Computed values

1. HF/m-ZrO2(-111) at a coverage of 5.3 HF per nm², starting from the clean surface, 1.33 nm² cell: r²SCAN+rVV10 (remark: a rebuilt layer, which a real surface needn't reach; from a provisional projection) initial mean ICOHP of intact O–Zr backbonds, surface O later bonded to 2 added H -6.44 eV, final-state average ICOHP of the unbroken back bonds to Zr of surface O atoms having 2 added H neighbours -3.00 eV